{"formula": "H at the Σ7 (0001) twist grain boundary in hcp Ru", "case": "one solute atom per 1.33 nm²", "xc": "RPBE", "remark": "the same calculation in r2SCAN missed its lab check", "segregation energy at the most stable site, relative to an interstitial site in bulk Ru (negative = favorable segregation) [eV]": -0.20}